Calculated properties

GGA-PBEsol run on rhombohedral Co2IrPt (#166), (11-20)-oriented surface, 4.0 Å thin film finished: surface formation energy = 2.73 J/m^2
r²SCAN run on beta-O5V2, point defect Br_O (site 5 of 5), 1 in every 20 substituted finished: net spin magnetization integrated over the cell = 1 μB
PET-OMat-S (machine-learned potential) run on trigonal CN3Ta2V2 (#156) finished: formation energy = -0.62 eV/atom
r2SCAN+SOC run on rhombohedral In4MgSe8Sn (#160), point defect Sn_Se^{0} (next to 3 In and 1 Mg), 28 atoms per supercell finished: density of electronic states g(E) within roughly 0.4 eV on either side of the Fermi level = 0.261 states/eV per atom
r²SCAN run on tetragonal Ag3BaIn (#107), (100)-oriented surface, 5.0 Å thin film finished: work function Φ = 3.25 eV
GGA-PBEsol run on PtNi2Si3 (R3m), neutral Pt vacancy, 24-atom cell finished: density of electronic states g(E) within roughly 0.4 eV on either side of the Fermi level = 0.408 states/eV per atom
GGA-PBEsol run on orthorhombic Ag5CuSc6 (#71), point defect V_Sc^{0} (next to 7 Ag, 1 Cu and 6 Sc), 24 atoms per supercell finished: density of electronic states g(E) within roughly 0.4 eV on either side of the Fermi level = 0.911 states/eV per atom
WC run on cubic Ca6O8Ti (#225) finished: theoretical max. energy gap near EF = 3.478 eV, theoretical E_LUMO − E_HOMO = 3.478 eV
GGA-PBEsol run on monoclinic In2Se (#12), (001)-oriented surface, 12.2 Å thin film finished: ionization energy = 4.10 eV
HSE run on BaFeAl3 (Pm-3m) finished: density of electronic states g(E) within roughly 0.4 eV on either side of the Fermi level = 0.290 states/eV per atom
r²SCAN run on trigonal Co9Ta2W (#164), (0001)-oriented surface, 6.2 Å thin film finished: work function Φ = 4.80 eV
MACE-MPA-0 (machine-learned potential) run on monoclinic Ag2GeHgSe3Te (#8), (010)-oriented surface, 12.6 Å thin film finished: surface formation energy = 0.24 J/m^2